compound, case, theory, remark, transition level above valence band of In0.5Ga0.5As (+1/0) [eV]
As dangling bond (backed by two Ga and one In) with Se in place of the As near the interface of Al2O3 on In0.5Ga0.5As(110), "0.6 Å inside In0.5Ga0.5As from interface 1, the top In0.5Ga0.5As (110) surface capped by Al2O3", TASK, one site in one model; one charge is only metastable; the same calculation in HSE06 missed its lab check, -0.26